DFT results

ordered BiSbAs1.5P0.5 [Cm] was studied in HSE06 (remark: doubtful: it includes the strain energy of another functional's geometry), where its mixing energy relative to BiSbAs2 and BiSbP2 in the Pm structure equals 4.912 meV atom⁻¹.